{"formula": "BiO4Te", "sg": "Cc, no. 9", "xc": "DFT (r2SCAN)", "bulk modulus B [GPa]": 78.3}
{"formula": "Lu3NiRh2", "sg": "P4/mmm", "xc": "DFT (r2SCAN)", "reflectance dip wavelength [nm]": 450, "reflectivity at the dip [%]": 29}
{"formula": "AlC3Sc3", "sg": "Pnma, no. 62", "xc": "DFT (r2SCAN)", "cell volume per atom [A^3/atom]": 12.8}
{"formula": "Ge2Sc5Se2", "sg": "Cmce, no. 64", "xc": "DFT (r2SCAN)", "Sc–Ge nearest-neighbor distance [Å]": 2.73, "Sc–Se nearest-neighbor distance [Å]": 2.76}